| Compound | System | Functional | Remark | Result |
|---|---|---|---|---|
| bare TiN(100) | reaction MoO2Cl2 → MoO2Cl2* (between the inhibitors) at a full inhibitor layer of butanoic acid (bound by nPrCOOH → C4H7O2* + ½ H2; 5.6 per nm²), less one molecule per cell,, 1.78 nm² cell, gas at 10 Pa | transition-state theory on optB88-vdW//r²SCAN+rVV10 | not checked against measurements; from a constrained structure, not a true saddle; the top may be a constrained point on the way into the layer; with estimated vibrations | log10 of the reverse rate constant in s⁻¹ at 400 °C 4.1 |
| a-HfO2 slab with 6.7 surface OH per nm² | reaction O-H* + MoCl5 → O-MoCl4* + HCl at a full inhibitor layer of bis(dimethylamino)dimethylsilane (bound by SiMe2(NMe2)2 + H* → SiC4H12N* + C2H7N; 1.7 per nm²), less one molecule per cell,, cell footprint 1.19 nm², gas pressure set to 10 Pa | transition-state theory on HSE06-D3(BJ)//r²SCAN+rVV10 | not checked against measurements; an unconfirmed saddle; one patch of a glass that a learned potential made; with estimated vibrations | log10 of the reverse rate constant in s⁻¹ at 400 °C 9.9; log10 of the fraction of impinging molecules that react at 400 °C 0.0 |
| bare Mo(110) | reaction MoO2Cl2 → MoO2Cl* + Cl* at a full inhibitor layer of CF3C2H4SH (bound by CF3C2H4SH → C3H4SF3* + ½ H2; 5.9 per nm²), 1.54 nm² cell, gas at 10 Pa | transition-state theory on rev-vdW-DF2//r²SCAN+rVV10 | not checked against measurements; from a constrained structure, not a true saddle; the inhibitors move aside, over an unknown barrier; the rate leaves out the wait in a deeper state, so may be far too fast; the top may be a constrained point on the way into the layer; with estimated vibrations | log10 of the reverse rate constant in s⁻¹ at 400 °C -24.7; log10 of the fraction of impinging molecules that react at 400 °C -29.7 |
| bare (100) face of copper | reaction Ru(tmm)(CO)3 → Ru(tmm)(CO)2* + CO* (Ru(tmm)(CO)3 = tricarbonyl(trimethylenemethane)ruthenium) at a full inhibitor layer of butanethiol (bound by BuSH → C4H9S* + ½ H2; 5.9 per nm²), less one molecule per cell,, cell footprint 1.01 nm², gas pressure set to 10 Pa | transition-state theory on r²SCAN+rVV10 | not checked against measurements; a product has no bond to the surface, and might desorb; the reference layer relaxed to a lower form; with estimated vibrations | log10 of the reverse rate constant in s⁻¹ at 250 °C 11.7 |
| bare Co(0001) | reaction C2H5O* + H2 → EtOH + H* at a full inhibitor layer of ethanol (bound by EtOH → C2H5O* + ½ H2; 5.4 per nm²), 1.47 nm² cell, gas at 10 Pa | transition-state theory on r²SCAN+rVV10 | this method missed its lab check on layers' densities and losses | log10 of the reverse rate constant in s⁻¹ at 250 °C 4.9; Arrhenius desorption energy E_des of the gaseous product, T = 250 °C 0.49 eV; log10 A (s⁻¹) for desorption of the gaseous product at 250 °C 16.6; 250 °C desorption rate constant of the gaseous product, as log10(k/s⁻¹) 11.9; log10 of the fraction of impinging molecules that react at 250 °C -7.3 |
| bare a-Al2O3 | reaction [C6H5N]H* + Ru(EtCp)2 → [C6H5N]Ru(EtCp)* + EtCpH (Ru(EtCp)2 = bis(ethylcyclopentadienyl)ruthenium) at a full inhibitor layer of aniline (bound by aniline → C6H6N* + H*; 2.7 per nm²), less one molecule per cell,, cell footprint 1.11 nm², gas pressure set to 10 Pa | transition-state theory on HSE06-D3(BJ)//r²SCAN+rVV10 | not checked against measurements; one patch of a glass that a learned potential made; with estimated vibrations | log10 of the reverse rate constant in s⁻¹ at 250 °C 1.2; Arrhenius desorption energy E_des of the gaseous product, T = 250 °C 0.55 eV; 250 °C desorption rate constant of the gaseous product, as log10(k/s⁻¹) 12.7; log10 of the fraction of impinging molecules that react at 250 °C -29.6 |
| W(110) with a (2×1) overlayer of 0.5 ML O in threefold hollow sites | reaction MoO2Cl2 → MoO2Cl* + Cl*, cell footprint 1.13 nm², gas pressure set to 10 Pa | transition-state theory on r²SCAN+rVV10 | this method missed its lab check on sticking probabilities; a lower path may exist; a structure isn't fully relaxed; other bonds change too | log10 of the reverse rate constant in s⁻¹ at 250 °C 6.6 |
| a-SiO2 slab with 4.1 surface OH per nm² | reaction O-H* + Mn(iPr-amd)2 → O-Mn(iPr-amd)* + HiPr-amd (Mn(iPr-amd)2 = bis(N,N'-diisopropylacetamidinato)manganese) at a full inhibitor layer of (dimethylamino)trimethylsilane (bound by SiMe3(NMe2) + H* → SiC3H9* + C2H7N; 2.8 per nm²), less one molecule per cell,, cell footprint 1.45 nm², gas pressure set to 10 Pa | transition-state theory on ωB97M-V//r²SCAN+rVV10 | not checked against measurements; one patch of a glass that a learned potential made; the slab has a lower form; with estimated vibrations | log10 of the reverse rate constant in s⁻¹ at 250 °C 3.9; 250 °C desorption rate constant of the gaseous product, as log10(k/s⁻¹) 10.8; log10 of the fraction of impinging molecules that react at 250 °C -4.9 |
| bare (10-10) face of ruthenium | reaction Hf(NMe2)4 → C8H23HfN4* + H* (by C-H scission; Hf(NMe2)4 = tetrakis(dimethylamido)hafnium) at a full inhibitor layer of (dimethylamino)trimethylsilane (bound by SiMe3(NMe2) → SiC5H14N* + ½ H2; 2.2 per nm²), less one molecule per cell,, cell footprint 0.92 nm², gas pressure set to 10 Pa | transition-state theory on r²SCAN+rVV10 | not checked against measurements; r2SCAN+rVV10's magnetism here may be an artefact; with estimated vibrations | log10 of the reverse rate constant in s⁻¹ at 250 °C 4.0; log10 of the fraction of impinging molecules that react at 250 °C -1.7 |
| amorphous Si3N4, surface groups: 4.3 NH2/nm² + 4.3 NH/nm² | reaction NH2* + HexSH → C6H13S* + NH3 (HexSH = hexanethiol), cell footprint 1.16 nm², gas pressure set to 10 Pa | transition-state theory on HSE06-D3(BJ)//r²SCAN+rVV10 | r2SCAN+rVV10 missed its lab check on sticking probabilities; its edge-sharing tetrahedra may be unusually reactive; one patch of a glass that a learned potential made; the slab has a lower form | log10 of the reverse rate constant in s⁻¹ at 250 °C 0.7 |
| hydroxylated wurtzite ZnO(0001), with 5.6 bridging OH per nm² | reaction MoO2Cl2 → MoO2Cl* + Cl* at a full inhibitor layer of (dimethylamino)trimethylsilane (bound by SiMe3(NMe2) + H* → SiC3H9* + C2H7N; 2.8 per nm²), 1.44 nm² cell, gas at 10 Pa | transition-state theory on optB88-vdW//r²SCAN+rVV10 | not checked against measurements; a product has no bond to the surface, and might desorb; a surface atom is drawn up, over an unknown barrier; from a constrained structure, not a true saddle; the polar slab has an unscreened field; the top may be a constrained point on the way into the layer; with estimated vibrations | log10 of the reverse rate constant in s⁻¹ at 400 °C 4.7 |
| bare (111) face of platinum | reaction Ru(acac)2(CO)2 → C12H13O6Ru* + H* (by C-H scission; Ru(acac)2(CO)2 = bis(acetylacetonato)dicarbonylruthenium), cell footprint 1.67 nm², gas pressure set to 10 Pa | transition-state theory on optB88-vdW//r²SCAN+rVV10 | r2SCAN+rVV10 missed its lab check on sticking probabilities | log10 of the reverse rate constant in s⁻¹ at 250 °C 3.4 |
| model native oxide of Mo (amorphous MoO3, 4.1 OH per nm²) bearing O-MoO2Br* from O-H* + MoO2Br2 → O-MoO2Br* + HBr | reaction MoO2Br* + H2 → MoHO2* + HBr, cell footprint 1.46 nm², gas pressure set to 10 Pa | transition-state theory on ωB97M-V//r²SCAN+rVV10 | not checked against measurements; one patch of a glass that a learned potential made; the precursor's own reaction is doubtful | log10 of the reverse rate constant in s⁻¹ at 250 °C 8.1; Arrhenius desorption energy E_des of the gaseous product, T = 250 °C 0.23 eV; 250 °C desorption rate constant of the gaseous product, as log10(k/s⁻¹) 12.6 |
| OH-covered wurtzite CoO(0001) (5.7 bridging OH/nm²) as a model for the native oxide on Co | reaction Ru(tmm)(CO)3 → C7H5O3Ru* + H* (by C-H scission, and then H2O leaves to the gas; Ru(tmm)(CO)3 = tricarbonyl(trimethylenemethane)ruthenium) at a full inhibitor layer of ethanol (bound by EtOH + OH* → C2H5O* + H2O; 5.7 per nm²), less one molecule per cell,, cell footprint 1.40 nm², gas pressure set to 10 Pa | transition-state theory on HSE06-D3(BJ)//r²SCAN+rVV10 | not checked against measurements; from a constrained structure, not a true saddle; other bonds change too; the inhibitors move aside, over an unknown barrier; with estimated vibrations | log10 of the reverse rate constant in s⁻¹ at 250 °C 1.1 |
| model native oxide of W: a-WO3, 4.1 OH nm⁻² | reaction O-H* + Mo(NMe2)4 → O-Mo(NMe2)3* + HNMe2 (Mo(NMe2)4 = tetrakis(dimethylamido)molybdenum), cell footprint 1.46 nm², gas pressure set to 10 Pa | transition-state theory on r²SCAN+rVV10 | this method missed its lab check on sticking probabilities; a lower path may exist; one patch of a glass that a learned potential made | log10 of the reverse rate constant in s⁻¹ at 250 °C 8.2; log10 of the fraction of impinging molecules that react at 250 °C 0.0 |